Simulation summary

Crystal & Space group & Case & Functional & Result \\
\hline
Rb$_2$CaHf$_{11}$N$_{16}$ & C2/m, no. 12 & - & DFT (r2SCAN) & Wulff-shape surface energy Σγ_hkl A$_{hkl}$/ΣA_hkl 0.63 J/m2; Wulff area fraction of the main facet family 73 %; flatness of the Wulff polyhedron 5.04; elongation of the equilibrium crystal shape 1.1; equilibrium morphology sphericity 0.58; E$_f$ of a 5 nm nanoparticle -1.594 eV/atom \\
SrThSc$_2$Si$_2$ & P4/nmm, no. 129 & - & DFT (r2SCAN) & Wulff-shape surface energy Σγ_hkl A$_{hkl}$/ΣA_hkl 0.67 J/m2; Wulff area fraction of the main facet family 58 %; flatness of the Wulff polyhedron 2.92; elongation of the equilibrium crystal shape 1; equilibrium morphology sphericity 0.76; E$_f$ of a 5 nm nanoparticle -0.416 eV/atom \\
orthorhombic Ta$_3$N$_5$ & - & - & DFT (r2SCAN) & Wulff-shape surface energy Σγ_hkl A$_{hkl}$/ΣA_hkl 1.31 J/m2; Wulff area fraction of the main facet family 43 %; flatness of the Wulff polyhedron 1.06; elongation of the equilibrium crystal shape 1.07; equilibrium morphology sphericity 0.87; E$_f$ of a 5 nm nanoparticle -1.130 eV/atom \\
NdCuO$_2$ & P6$_3$/mmc, no. 194 & - & DFT (r2SCAN) & Wulff-shape surface energy Σγ_hkl A$_{hkl}$/ΣA_hkl 0.89 J/m2; Wulff area fraction of the main facet family 47 %; flatness of the Wulff polyhedron 1; elongation of the equilibrium crystal shape 1.6; equilibrium morphology sphericity 0.91; E$_f$ of a 5 nm nanoparticle -2.309 eV/atom \\
Y2Co2I & P-6m2 & face: (0 0 1) & DFT (r2SCAN) & Wulff-shape surface energy Σγ_hkl A$_{hkl}$/ΣA_hkl 0.65 J/m2; Wulff area fraction of the main facet family 58 %; flatness of the Wulff polyhedron 3.11; elongation of the equilibrium crystal shape 1; equilibrium morphology sphericity 0.76; contribution of {0001} to the surface area of the equilibrium crystal shape (ECS) 58 % \\
RbBiRh2O6 & R-3 & - & DFT (r2SCAN) & Wulff-shape surface energy Σγ_hkl A$_{hkl}$/ΣA_hkl 0.60 J/m2; Wulff area fraction of the main facet family 50 %; flatness of the Wulff polyhedron 2.69; elongation of the equilibrium crystal shape 1; equilibrium morphology sphericity 0.78; E$_f$ of a 5 nm nanoparticle -1.090 eV/atom \\
Ca$_2$PtGaC$_6$ & P-6m2, no. 187 & - & DFT (r2SCAN) & Wulff-shape surface energy Σγ_hkl A$_{hkl}$/ΣA_hkl 0.92 J/m2; Wulff area fraction of the main facet family 55 %; flatness of the Wulff polyhedron 4.36; elongation of the equilibrium crystal shape 1; E$_f$ of a 5 nm nanoparticle -0.252 eV/atom \\